Calculated properties

crystal, system, method, remark, "intrinsic switching field from the maximum slope of the energy path, forward [MV/cm]", "Ec (intrinsic, max. path slope, backward) [MV/cm]"
"Hf₀.₅Zr₀.₅O₂ (polar orthorhombic, No. 29) doped with Sc on 6.25% of cation sites and F on 3.12% of anion sites", "fully relaxed, one Hf₁₅Zr₁₅Sc₂O₆₂F₂ SQS, uniform switching through the tetragonal P4_2/nmc structure", r²SCAN+rVV10, this method missed its lab check; real films switch at far lower fields, 15.2, 14.0
wurtzite Zn₀.₆₇Mg₀.₃₃O containing 8.33 at.% strontium relative to total cations, "fully relaxed, one Zn₂₈Mg₁₆Sr₄O₄₈ SQS, uniform switching through the layered hexagonal (P6_3/mmc) structure", r²SCAN, the same calculation in r2SCAN+rVV10 missed its lab check; real films switch at far lower fields, 13.2, 14.2
polar orthorhombic (Pca21) HfO2 with Ca on 3.12% of the cation sites and compensating vacancies on 1.56% of the O sites, "(001) film at -1% biaxial strain, one quasi-random Hf31CaO63 cell, uniform polarization reversal with the polar and spacer layers swapping roles", r²SCAN+rVV10, this method missed its lab check; real films switch at far lower fields, 15.2, 14.6
"vacancy-compensated Ca-doped Pca2₁ ZrO₂, Ca on 3.12% of cation sites and vacancies on 1.56% of O sites", "film orientation (111), biaxial strain +1%, one Zr₃₁CaO₆₃ SQS, switching path: uniform, via tetragonal", r²SCAN+rVV10, this method missed its lab check; real films switch at far lower fields, 7.4, 5.0
"vacancy-compensated Sc-doped Pca2₁ ZrO₂, Sc on 6.25% of cation sites and vacancies on 1.56% of O sites", "film orientation (111), biaxial strain +1%, one Zr₃₀Sc₂O₆₃ SQS, switching path: uniform, via tetragonal", r²SCAN, the same calculation in r2SCAN+rVV10 missed its lab check; real films switch at far lower fields, 7.6, 7.1
polar orthorhombic (Pca21) HfO2 with Ba on 3.12% of the cation sites and compensating vacancies on 1.56% of the O sites, "(111) film at +1% biaxial strain, one quasi-random Hf31BaO63 cell, uniform polarization reversal through the tetragonal structure", r²SCAN, the same calculation in r2SCAN+rVV10 missed its lab check; the tetragonal structure is distorted; real films switch at far lower fields, 19.2, 9.5
polar orthorhombic (Pca21) Hf0.5Zr0.5O2 with Gd on 6.25% of the cation sites and compensating vacancies on 1.56% of the O sites, "(111) film at -3% biaxial strain, one quasi-random Hf15Zr15Gd2O63 cell, uniform polarization reversal with oxygen crossing the cation planes, through Pbcm", PBEsol, the same calculation in r2SCAN+rVV10 missed its lab check; real films switch at far lower fields, 13.3, 13.8
polar orthorhombic (Pca21) Hf0.5Zr0.5O2 with Te on 12.5% of the cation sites, "stress-free, one quasi-random Hf14Zr14Te4O64 cell, uniform polarization reversal with the polar and spacer layers swapping roles", r²SCAN+rVV10, this method missed its lab check; another path to the same state is lower; real films switch at far lower fields, 18.2, 15.8
wurtzite Al₀.₇₅Sc₀.₂₅N with Ca on 6.25% of the cation sites and compensating vacancies on 2.08% of the N sites, "fully relaxed, one Al₃₃Sc₁₂Ca₃N₄₇ SQS, uniform switching through the layered hexagonal (P6_3/mmc) structure", LDA, the same calculation in r2SCAN+rVV10 missed its lab check; real films switch at far lower fields, 11.6, 8.0
"oxygen-deficient ferroelectric o-phase ZrO₂ (Pca2_1), uncompensated, O-site vacancy fraction 6.25%", "crossing pathway (O through the cation planes, via Pbcm), uniform ferroelectric switching in a Zr₃₂O₆₀ supercell at zero stress", r²SCAN, the same calculation in r2SCAN+rVV10 missed its lab check; real films switch at far lower fields, 11.7, 11.5
wurtzite GaN co-doped with Mg (12.5% of cation sites) and Hf (12.5% of cation sites), "fully relaxed, one Ga₃₆Mg₆Hf₆N₄₈ SQS, uniform switching through the layered hexagonal (P6_3/mmc) structure", PBEsol, the same calculation in r2SCAN+rVV10 missed its lab check; real films switch at far lower fields, 23.0, 24.3
"polar orthorhombic (Pca21) ZrO2 with Sr on 6.25% of the cation sites and compensating vacancies on 3.12% of the O sites, with the dopants filling adjacent cation planes in turn, normal to the polar phase's c axis", "stress-free, Zr30Sr2O62 cell, uniform polarization reversal with the polar and spacer layers swapping roles", r²SCAN+rVV10, this method missed its lab check; real films switch at far lower fields, 6.1, 5.2
Ti-alloyed polar Pca2₁ ZrO₂ with Ti on 6.25% of cation sites, "cell relaxed to zero stress, single Zr₃₀Ti₂O₆₄ SQS, all units switched together through Pbcm, oxygen penetrating the cation planes", r²SCAN, the same calculation in r2SCAN+rVV10 missed its lab check; real films switch at far lower fields, 13.4, 13.3
polar orthorhombic (Pca21) Hf0.5Zr0.5O2 with Ce on 6.25% of the cation sites, "(111) film at +1% biaxial strain, one quasi-random Hf15Zr15Ce2O64 cell, uniform polarization reversal with oxygen crossing the cation planes, through Pbcm", PBEsol, the same calculation in r2SCAN+rVV10 missed its lab check; real films switch at far lower fields, 16.0, 16.4
polar Pca2₁ phase of HfO₂ with 3.12 cat.% Al and 3.12 cat.% Nb, "fully relaxed, one Hf₃₀AlNbO₆₄ SQS, uniform switching through the tetragonal P4_2/nmc structure", r²SCAN, the same calculation in r2SCAN+rVV10 missed its lab check; the tetragonal structure is distorted; real films switch at far lower fields, 14.5, 13.7
polar Pca2₁ phase of Hf₀.₅Zr₀.₅O₂ with 12.5 cat.% In and 12.5 cat.% Nb, "fully relaxed, one Hf₁₂Zr₁₂In₄Nb₄O₆₄ SQS, uniform switching through the tetragonal P4_2/nmc structure", PBEsol, the same calculation in r2SCAN+rVV10 missed its lab check; real films switch at far lower fields, 9.2, 12.6
wurtzite Al0.75Sc0.25N with Y on 8.33% of the cation sites, "(0001) film at +3% biaxial strain, one quasi-random Al32Sc12Y4N48 cell, uniform polarization reversal through the layered hexagonal structure", PBEsol, the same calculation in r2SCAN+rVV10 missed its lab check; real films switch at far lower fields, 9.9, 8.7
polar Pca2₁ phase of HfO₂ with 12.5 cat.% La and 6.25 cat.% Mo, "unstressed, a single quasi-random Hf₂₆La₄Mo₂O₆₄ supercell, uniform P reversal in which polar and spacer layers trade places", r²SCAN, the same calculation in r2SCAN+rVV10 missed its lab check; real films switch at far lower fields, 10.4, 16.4
"HfO₂ in the polar orthorhombic Pca2_1 structure with Al replacing 6.25% and Ce replacing 3.12% of the cations, charge-balanced by vacancies on 1.56% of the O sites", "fully relaxed, one Hf₂₉Al₂CeO₆₃ SQS, uniform switching through the tetragonal P4_2/nmc structure", r²SCAN+rVV10, this method missed its lab check; the tetragonal structure is distorted; real films switch at far lower fields, 13.7, 10.9
HfO₂ (Pca2₁), "(101) film at 0% in-plane biaxial strain, single-domain switching via the tetragonal structure", r²SCAN+rVV10, this method missed its lab check; real films switch at far lower fields, 20.1, 20.1
polar Pca2₁ phase of HfO₂ with 12.5 cat.% In and 12.5 cat.% Nb, "cell relaxed to zero stress, single Hf₂₄In₄Nb₄O₆₄ SQS, all units switched together through Pbcm, oxygen penetrating the cation planes", r²SCAN, the same calculation in r2SCAN+rVV10 missed its lab check; real films switch at far lower fields, 18.4, 17.0
wurtzite Al₀.₇₅Sc₀.₂₅N containing 8.33 at.% gallium relative to total cations, "ε = 0% (biaxial), (0001) film, Al₃₂Sc₁₂Ga₄N₄₈ SQS supercell, collective wurtzite-to-wurtzite inversion via the layered-hexagonal geometry", r²SCAN, the same calculation in r2SCAN+rVV10 missed its lab check; real films switch at far lower fields, 28.3, 27.5
"vacancy-compensated Ca-doped Pca2₁ HfO₂, Ca on 6.25% of cation sites and vacancies on 3.12% of O sites", "cell relaxed to zero stress, single Hf₃₀Ca₂O₆₂ SQS, all units switched together through Pbcm, oxygen penetrating the cation planes", r²SCAN, the same calculation in r2SCAN+rVV10 missed its lab check; real films switch at far lower fields, 19.9, 19.9
Sn-doped polar orthorhombic (Pca2_1) ZrO₂ with Sn on 3.12% of the cation sites and uncompensated vacancies on 3.12% of the O sites, "unstressed, a single quasi-random Zr₃₁SnO₆₂ supercell, uniform P reversal in which polar and spacer layers trade places", PBEsol, the same calculation in r2SCAN+rVV10 missed its lab check; real films switch at far lower fields, 8.5, 8.3
Ti-alloyed polar Pca2₁ Hf₀.₅Zr₀.₅O₂ with Ti on 12.5% of cation sites, "fully relaxed, one Hf₁₄Zr₁₄Ti₄O₆₄ SQS, uniform switching through the tetragonal P4_2/nmc structure", r²SCAN+rVV10, this method missed its lab check; the tetragonal structure is distorted; real films switch at far lower fields, 8.0, 12.9
"Hf₀.₅Zr₀.₅O₂ in the polar orthorhombic Pca2_1 structure with Gd replacing 6.25% and Sc replacing 6.25% of the cations, charge-balanced by vacancies on 3.12% of the O sites", "unstressed, a single quasi-random Hf₁₄Zr₁₄Gd₂Sc₂O₆₂ supercell, uniform P reversal in which polar and spacer layers trade places", r²SCAN, the same calculation in r2SCAN+rVV10 missed its lab check; the polar phase is strongly distorted; real films switch at far lower fields, 6.3, 1.7
Sn-alloyed polar Pca2₁ HfO₂ with Sn on 18.8% of cation sites, "fully relaxed, one Hf₂₆Sn₆O₆₄ SQS, uniform switching through the tetragonal P4_2/nmc structure", PBEsol, the same calculation in r2SCAN+rVV10 missed its lab check; the tetragonal structure is distorted; real films switch at far lower fields, 17.5, 15.4
wurtzite AlN containing 41.7 at.% lutetium relative to total cations, "fully relaxed, one Al₂₈Lu₂₀N₄₈ SQS, uniform switching through the layered hexagonal (P6_3/mmc) structure", r²SCAN, the same calculation in r2SCAN+rVV10 missed its lab check; real films switch at far lower fields, 15.1, 17.1
polar Pca2₁ phase of ZrO₂ with 6.25 cat.% Y and 6.25 cat.% Nb, "(001)-oriented film at 0% epitaxial strain, biaxial, one Zr₂₈Y₂Nb₂O₆₄ special quasirandom structure, uniform switching through the Pbcm phase, oxygen ions passing through the cation planes", PBEsol, the same calculation in r2SCAN+rVV10 missed its lab check; real films switch at far lower fields, 14.6, 14.6
"vacancy-compensated Sm-doped Pca2₁ HfO₂, Sm on 6.25% of cation sites and vacancies on 1.56% of O sites", "unstressed, a single quasi-random Hf₃₀Sm₂O₆₃ supercell, uniform P reversal in which polar and spacer layers trade places", PBEsol, the same calculation in r2SCAN+rVV10 missed its lab check; another path to the same state is lower; real films switch at far lower fields, 15.7, 12.4
"Pca21-phase HfO₂ with Zr on 25% of cation sites, the Zr dopants taking adjacent cation planes normal to the polar phase's c axis in succession", "uniform switching with interconversion of polar and spacer layers, Hf₂₄Zr₈O₆₄ supercell, no external stress", r²SCAN+rVV10, this method missed its lab check; another path to the same state is lower; real films switch at far lower fields, 17.2, 17.2
wurtzite Ga0.75Sc0.25N with In on 2.08% of the cation sites, "stress-free, one quasi-random Ga35Sc12InN48 cell, uniform polarization reversal through the layered hexagonal structure", r²SCAN, the same calculation in r2SCAN+rVV10 missed its lab check; real films switch at far lower fields, 26.7, 26.3